First-principles data

Within r2SCAN-D4//ωB97X-D3(BJ), the gas-phase dissociative ionization e⁻ + SiF2(NHMe) → SiF(NHMe) + F⁺ + 2 e⁻ (remark: not checked against measurements) is found to have a thermochemical onset at 0 K of 22.26 eV.
Within PBE0-D3(BJ)//ωB97X-D3(BJ), the gas-phase dissociative electron attachment e⁻ + SiPhF3 → SiF3⁻ + Ph (remark: not checked against measurements) is found to have a thermochemical onset at 0 K of 2.24 eV.
the gas-phase dissociative ionization e⁻ + MoCl(PMe3) → Mo(PMe3) + Cl⁺ + 2 e⁻ was studied in CCSD(T)//ωB97X-D3(BJ) (remark: not checked against measurements; a ground state's spin is unsure), where its thermochemical onset at 0 K equals 17.91 eV.
the gas-phase dissociative electron attachment e⁻ + GaMe2(OSiMe3) → GaMe2 + OSiMe3⁻ was studied in PBE0-D3(BJ)//ωB97X-D3(BJ) (remark: not checked against measurements), where its thermochemical onset at 0 K equals 1.93 eV.
Within r2SCAN-D4//ωB97X-D3(BJ), the gas-phase dissociative electron attachment e⁻ + TiCp2Me2 → TiCp2Me⁻ + CH3 (remark: not checked against measurements) is found to have a thermochemical onset at 0 K of 1.28 eV.
the gas-phase ion-pair formation e⁻ + B(tBu)Cl2 → BCl2⁻ + tBu⁺ + e⁻ was studied in B2GP-PLYP-D3(BJ)//ωB97X-D3(BJ) (remark: not checked against measurements), where its thermochemical onset at 0 K equals 9.55 eV.
dissociative ionization of gaseous SnCl by electron impact to give Sn + Cl⁺ + 2 e⁻ was studied in CCSD(T)//ωB97X-D3(BJ) (remark: not checked against measurements; an atom's spin-orbit lowering may be too small), where its thermochemical onset at 0 K equals 16.70 eV.
the gas-phase dissociative electron attachment e⁻ + ZrCl3(OMe) → ZrCl2(OMe)⁻ + Cl was studied in PBE0-D3(BJ)//ωB97X-D3(BJ) (remark: not checked against measurements), where its thermochemical onset at 0 K equals 4.16 eV.